First-principles data

O vacancy with Mg in place of Hf beside it near the interface of monoclinic HfO2(001) on amorphous SiO2, z = 0.2 Å into m-HfO$_2$, with z = 0 at interface 1
functional: HSE
remark: one site in one model; a metastable level; this method missed its lab check
transition level above valence band of monoclinic HfO2 (-1/-2): 3.80 eV